Calculations on the (01-12) surface of V6MnGa (space group R-3m) with r²SCAN yield a surface energy of 2.47 J/m2. Calculations on the (210) facet of CuSr (space group Pm3̄m) with r2SCAN+rVV10 (remark: perhaps lowered by a distortion) yield a surface energy of 0.58 J/m2. Calculations on the (110) facet of Al₅Ni₃Hf₂ (space group Fm3̄m) (non-spin-polarized) with r²SCAN yield a surface energy of 1.61 J/m2. With r²SCAN, we obtain for the (100) facet of CoFe₃ (space group P4/mmm) a surface energy of 2.66 J/m2. With r2SCAN+rVV10, we obtain for the (0001) facet of Pt₂TlS₃ (space group P3̄m1) a surface energy of 0.24 J/m2. Calculations on the (001) facet of Bi₃AsTe₂ (space group C2/c) with r2SCAN+rVV10 yield a surface energy of 0.28 J/m2. Calculations on the (221) surface of L12 TiAl3 (space group Pm-3m) with r2SCAN+rVV10 yield a surface energy of 1.56 J/m2. Calculations on the (110) facet of ordered LiBa₀.₅Sr₀.₅H₃ (space group P4/mmm) with r²SCAN (remark: may be polar) yield a surface energy of 1.52 J/m2. Calculations on the (40-1) surface of Th3Sn2N2 (space group C2/m) with r2SCAN+rVV10 yield a surface energy of 1.00 J/m2. Calculations on the (0001) facet of MoSc₃O₆ (space group R3̄) with r²SCAN (remark: may be polar) yield a surface energy of 1.57 J/m2. With r2SCAN+rVV10, we obtain for the (110) facet of P₄O₆ (space group P2₁/m) a surface energy of 0.14 J/m2. With r²SCAN, we obtain for the (211) surface of rock-salt InSe (space group Fm-3m) a surface energy of 0.17 J/m2. Calculations on the (221) facet of Cr3Si-type V₃As with GGA-PBEsol yield a surface energy of 2.62 J/m2. With r²SCAN, we obtain for the (010) facet of In₃HfMg₂ (space group Cmmm) a surface energy of 0.77 J/m2. With GGA-PBEsol, we obtain for the (0001) facet of Pd₂Ca₃ (space group R3̄) a surface energy of 0.74 J/m2. With r2SCAN+rVV10, we obtain for the (100) surface of PbZrO4 (space group P2/c) a surface energy of 1.62 J/m2. Calculations on the (0001) facet of ZrMnO₃ (space group R3c) with r2SCAN+U yield a surface energy of 1.51 J/m2. Calculations on the (112̄2) facet of Zr₉O₂N₄ (space group P3̄c1) with GGA-PBEsol yield a surface energy of 2.18 J/m2. Calculations on the (302̄) facet of realgar (As₄S₄) with r2SCAN+rVV10 yield a surface energy of 0.18 J/m2. Calculations on the (101̄2) facet of ZnSrGe (space group P6₃/mmc) with r²SCAN yield a surface energy of 0.89 J/m2. With r²SCAN, we obtain for the (101) facet of GaPdLu (space group Pnma) a surface energy of 1.27 J/m2. With r²SCAN, we obtain for the (100) facet of Cu₄MgCa (space group F4̄3m) a surface energy of 1.16 J/m2. With r²SCAN, we obtain for the (12-3) surface of Ti3VMo (space group P21/m) a surface energy of 2.31 J/m2. With rev-vdW-DF2, we obtain for the (100) facet of ZrTe₂S (space group P2₁/m) a surface energy of 0.22 J/m2.